Calculations on triclinic Pb2P2O7 (space group P-1, triclinic) with r2SCAN yield an average atomic basin volume of lead from Bader analysis of 21.4 Å^3, an average atomic basin volume of phosphorus from Bader analysis of 2.9 Å^3 and an average atomic basin volume of oxygen from Bader analysis of 15.3 Å^3. Calculations on tetragonal CH3NdO7S (space group P4_3, tetragonal) with r²SCAN+rVV10 yield an average atomic basin volume of neodymium from Bader analysis of 15.9 Å^3, an average atomic basin volume of hydrogen from Bader analysis of 2.9 Å^3, an average atomic basin volume of carbon from Bader analysis of 6.3 Å^3, an average atomic basin volume of sulfur from Bader analysis of 3.3 Å^3 and an average atomic basin volume of oxygen from Bader analysis of 14.7 Å^3. Calculations on orthorhombic barium nickel antimonide BaNiSb2 (space group Cmcm, orthorhombic) with r²SCAN+rVV10 yield an average atomic basin volume of barium from Bader analysis of 26.4 Å^3, an average atomic basin volume of nickel from Bader analysis of 15.9 Å^3 and an average atomic basin volume of antimony from Bader analysis of 30.7 Å^3. With r2SCAN, we obtain for hexagonal lithium oxide Li2O2 (space group P-62m, hexagonal) an average atomic basin volume of lithium from Bader analysis of 2.8 Å^3 and an average atomic basin volume of oxygen from Bader analysis of 13.2 Å^3.